MgFe4Rh5 (space group P4/mmm), (110) surface, 8.4 Å film by HSE03 (remark: doubtful: it includes the strain energy of another functional's geometry) → surface energy 2.0 J/m²
Co2Ni7 (space group No. 162), (11-20) slab, slab thickness = 4.2 Å by DFT (LDA) → net magnetic moment 0.9 μB per atom
Co4TaW (space group No. 164) by EAM (force field) → shear modulus (Hill average) 69.07 GPa, Young's modulus (Hill average) 186.5 GPa, elastic constant C11 313.8 GPa, elastic constant C12 158.5 GPa, elastic constant C13 150.0 GPa, elastic constant C33 318.4 GPa
Cd8S5Te3 (space group No. 8) by DFT-r2SCAN → calculated widest gap near the Fermi level 0.390 eV, calculated gap between filled and empty levels 0.390 eV
AuIn8 (space group No. 139), (100) slab, slab thickness = 14.7 Å by HISS → density of states within about 0.2 eV of the Fermi level 0.360 states/eV per atom
N6Sc5Zr (space group No. 12) by DFT-HSE06 (remark: doubtful: it includes the strain energy of another functional's geometry) → formation energy -2.1 eV per atom
B2 CoFe (space group No. 221), In_Fe center, substituted fraction x = 1/16 by DFT-PBEsol → lattice constant a 2.820 Å, mean distance from the doped site to its 8 nearest neighbours 2.536 Å, change in volume per atom 2.029 %
Al3Ga5N4P4 (space group No. 1) by DFT-PBEsol (remark: doubtful: it relaxed to a cell whose proportions differ from the given one's by over 8%) → formation energy -0.5 eV per atom
FeMn2Ni (space group No. 119), (100) slab, slab thickness = 5.2 Å by DFT-PBEsol (remark: doubtful) → density of states within about 0.2 eV of the Fermi level 1.282 states/eV per atom, spin polarisation near the Fermi level 4.88 %, largest spin moment on one atom 3.144 μB
TiV5 (space group No. 65), (100) slab, slab thickness = 6.5 Å by HSE03 → density of states within about 0.2 eV of the Fermi level 1.207 states/eV per atom
Al2Pt3ZnZr3 (space group No. 38) by DFT-PBEsol → lowest optical phonon at the zone centre (negative if imaginary) 97.86 cm⁻¹
AuCu3Pd2 (space group No. 123), (110) slab, slab thickness = 8.6 Å by HSE12s → calculated band gap 0.0 eV
UPO4Cl (space group Cmcm), (001) surface, 3.5 Å film by DFT-PBEsol → ionization potential 4.8 eV
Sc5As4Se (space group I4/m) by PET-OMat-S (machine-learned potential) → bulk modulus 83 GPa
AgBaF6 (space group No. 166), (11-20) slab, slab thickness = 3.8 Å by SevenNet-0 (machine-learned potential) → surface energy 0.2 J/m²
Bi4S7Sn (space group No. 164), As_S center (site 2 of 4), substituted fraction x = 1/21 by r2SCAN+rVV10 → lattice constant a 4.024 Å, lattice constant c 22.08 Å, mean distance from the doped site to its 3 nearest neighbours 2.789 Å, change in volume per atom 0.002 %
P5Sb (space group No. 8) by HSE06+D3(BJ) (remark: doubtful) → calculated widest gap near the Fermi level 0.315 eV, calculated gap between filled and empty levels 0.315 eV
Mg2Ag3In (space group Cmmm), (010) surface, 13.9 Å film by DFT-PBEsol → surface energy 0.8 J/m²
BCoLaN (space group No. 129) by DFT-HSE06 → calculated band gap 0.0 eV
C3Nb2Ta3Ti (space group No. 156), W_Ta center (site 1 of 3), substituted fraction x = 1/12 by DFT-HSE06 → substitution energy 0.7 eV
AlCu3 (space group No. 156), (11-20) slab, slab thickness = 4.0 Å by DFT-HSE06 → density of states within about 0.2 eV of the Fermi level 0.366 states/eV per atom
BIr4Mg2Sc2 (space group No. 139), (101) slab, slab thickness = 18.7 Å by DFT-PBEsol → surface energy 1.6 J/m²
CuHfSc, thin (100)-oriented layer, ~8 Å thick, outermost Cu replaced by Li by DFT-r2SCAN (remark: doubtful) → work function 3.2 eV
L12 InPt3 (space group No. 221), Y_In center, substituted fraction x = 1/8 by rMS-RPBEl (remark: doubtful: it includes the strain energy of another functional's geometry) → substitution energy -2.4 eV
Al3AsIn3N5 (space group No. 8) by DFT-r2SCAN → mean distance from Al to its 3 nearest neighbours 1.988 Å
CdSe3Zn2 (space group No. 157) by DFT-HSE06 → calculated band gap 1.9 eV
Hf3Mo2N6Nb (space group No. 146) by optB88-vdW → density of states within about 0.4 eV of the Fermi level 0.292 states/eV per atom
BaCuSn (space group No. 12), (110) slab, slab thickness = 8.3 Å by DFT (LDA) → density of states within about 0.2 eV of the Fermi level 0.803 states/eV per atom
GaInSTe (space group No. 160) by PET-MAD-S 1.6+D3(BJ) (machine-learned potential) → shear modulus (Hill average) 16.87 GPa, Young's modulus (Hill average) 42.63 GPa, elastic constant C11 72.32 GPa, elastic constant C12 23.14 GPa, elastic constant C13 12.16 GPa, elastic constant C33 42.84 GPa
Ru5Ni2 (space group R-3m), (10-11) surface, 11.4 Å film by DFT-r2SCAN → surface energy 2.7 J/m²
CY (space group No. 12), (010) slab, slab thickness = 8.7 Å by vdW-DF-cx → work function 2.6 eV
BiGa2Sr5 (space group No. 69), Zn_Ga center, substituted fraction x = 1/8 by HISS (remark: doubtful: the average over energy may be far from the value at the Fermi level itself, and can even change the other way) → density of states within about 0.4 eV of the Fermi level 0.665 states/eV per atom